{"compound": "OH-covered m-HfO2(-111) with 2.3 nm⁻² on-top and 2.3 nm⁻² bridge-bonded OH, after one-for-one Br-for-OH exchange of 3.1 OH nm⁻²", "system": "1.31 nm² supercell", "method": "r²SCAN+rVV10", "vacuum level shift relative to the unmodified surface, referenced to the electrostatic potential deep in the slab [eV]": 0.74}